First-principles data

r2SCAN run on MgZn2Te3 [Pmm2] finished: mean atomic volume = 30.3 Å3/atom
PBE0@PBE run on Al5GaAs4Sb2 [P1], (100) plane strained biaxially by +2% finished: theoretical minimum direct band gap = 2.045 eV
PBEsol0 run on Al3NPAs [P3m1], (0001) plane strained biaxially by +1% finished: theoretical minimum direct band gap = 0.731 eV
LDA run on GeSiO4 [Cmmm], +1.5% biaxial strain in the (001) plane finished: lowest zone-center optical phonon frequency (negative if imaginary) = 187.2 1/cm, average ε∞ = 3.874
PBEsol run on MgLaNi2S6 [Fm-3m] finished: E_f = -0.63 eV/atom
PBEsol+D3 run on In2Ga2SSe3 [P3m1] (remark: without LO-TO splitting) finished: highest optical phonon frequency at Γ = 302 1/cm
PBE run on BST50 [P4/mmm] finished: cell parameter a = 3.983 Å, c = 7.963 Å, ρ = 5.476 g cm⁻³, average nearest-neighbor distance ⟨dNN⟩ = 2.143 Å, minimum first-shell distance around Ti = 1.949 Å, distance from titanium to the furthest atom in its first coordination sphere = 2.032 Å
PBEsol run on WSiC2 [Cm] (remark: doubtful: the average over energy may be far from the value at the Fermi level itself, and can even change the other way) finished: D(E) averaged from about 0.4 eV below to about 0.4 eV above EF = 0.344 states/eV per atom